an O vacancy in a Ti₃AlC(001)/monoclinic HfO₂(001)/Ti₃AlC(001) stack (site in the monoclinic-phase HfO₂ film with 4 Hf bonds, 4.1 Å from the electrode's outermost plane at interface 1, 7.5×10¹³ cm⁻²) was studied in r²SCAN (remark: one site in one model; not checked against measurements), where its formation energy at the electrode's Fermi level (against O2 molecules) equals 6.26 eV, its scavenging energy to move this site's O into the electrode (negative if favourable) (between the electrode's inner atoms) equals 2.09 eV, its scavenging energy to move this site's O into the electrode (negative if favourable) (in a vacancy of C that the electrode already has) equals 0.63 eV and its energy to move this site's O to the nearer interface (negative if favourable) equals 0.67 eV. W_Mo in Mo(110)/a-Al₂O₃/Mo(110) (O excess of 6.2 nm⁻²) (interface 1, electrode-side interfacial plane, coordination 6 Mo + 3 O, 8.9×10^13 cm^-2) was studied in LAK (remark: one site in one model; not checked against measurements), where its formation energy at the electrode's Fermi level (against bcc W and bcc Mo) equals 0.45 eV. Mg substituting for Hf in a stack of amorphous HfO₂ sandwiched between TiN(001) electrodes (2.4 angstrom from the electrode's outer atomic plane at interface no. 1, bonding partners 1 N and 5 O, 8.6×10¹³ per square centimetre) was studied in PBEsol (remark: one site in one model; not checked against measurements), where its formation energy at the electrode's Fermi level (against hcp Mg and hcp Hf) equals 0.91 eV.